Calculated properties

| Compound | Symmetry | Case | Theory | Result |
|---|---|---|---|---|
| HfZrTiN3 | Imm2 | (010) surface, 4.4 Å film | DFT-PBEsol | avg. NN distance rNN 2.141 Å; z_max − z_min of the slab's atomic positions 2.436 Å; minimum distance between any two atoms 2.106 Å |
| monoclinic PtSSe | #11 | two-dimensional structure, number of layers: 1 | rev-vdW-DF2 | calculated Eg (direct) 1.643 eV |
| Cd3SeTe2 | P3m1 | P substituting for Se (site 2 of 2), 1 in 6 | MACE-MPA-0 (machine-learned potential) | energy of substitution 1.3 eV |
| monoclinic HfZrS4 | #10 | two-dimensional structure, number of layers: 1 | vdW-DF-cx | directionally averaged hole effective mass (harmonic mean) 0.245 m_e |